{"formula": "one C atom on suspended graphene with a hexagonal hexavacancy whose 6 edge carbons are substituted with N", "xc": "rev-vdW-DF2 on r²SCAN+rVV10 geometries", "remark": "barely checked against measurements", "energy of the deepest site relative to adsorption on the pristine sheet [eV]": -3.09}
{"formula": "single Co atom on freestanding 1T-PtS2 monolayer with two S vacancies at nearest sites on opposite faces", "xc": "HSE06+rVV10 on r²SCAN+rVV10 geometries", "remark": "the same calculation in r2SCAN+rVV10 missed its lab check; the empty opening is metastable", "energy at the through-sheet saddle point with respect to an adatom on the defect-free sheet [eV]": -1.61}
{"formula": "one Hf atom on free-standing monolayer 1T-SnS2 with one S vacancy in the upper face", "xc": "rev-vdW-DF2 on r²SCAN+rVV10 geometries", "remark": "the same calculation in r2SCAN+rVV10 missed its lab check; a lower state that displaces an atom of the sheet isn't counted", "energy of the lowest-energy site referenced to the adatom on the pristine sheet [eV]": -2.17}
{"formula": "single Cs atom on freestanding 1T-PtS2 monolayer with one S vacancy in the top S layer", "xc": "rev-vdW-DF2 on r²SCAN+rVV10 geometries", "remark": "the same calculation in r2SCAN+rVV10 missed its lab check", "energy of the lowest-energy site referenced to the adatom on the pristine sheet [eV]": -0.87, "energy at the through-sheet saddle point with respect to an adatom on the defect-free sheet [eV]": 5.43}
{"formula": "isolated Pt adatom on free-standing 1H-phase monolayer MoS2 with one S vacancy in the top surface, strained biaxially by +6% (tensile)", "xc": "HSE06+rVV10 on r²SCAN+rVV10 geometries", "remark": "the same calculation in r2SCAN+rVV10 missed its lab check", "energy of the lowest-energy site referenced to the adatom on the pristine sheet [eV]": -2.35, "energy at the through-sheet saddle point with respect to an adatom on the defect-free sheet [eV]": -1.31}